TaIrZn2(100) (I-4m2), film thickness 10.4 Å
functional: hybrid DFT (HSE06)
remark: doubtful: it includes the strain energy of another functional's geometry
E_surf: 2.1 J m⁻²

MgSc2SnO6(10-10) (P-3m1), film thickness 8.7 Å
functional: DFT (PBEsol)
E_surf: 0.8 J m⁻²

ScCoCuIn(110) (F-43m), film thickness 4.4 Å
functional: hybrid DFT (HSE06)
remark: doubtful: it includes the strain energy of another functional's geometry
E_surf: 1.7 J m⁻²

LiBa2AlS4(001) (P2_1/m), film thickness 15.6 Å
functional: DFT (r2SCAN)
E_surf: 0.6 J m⁻²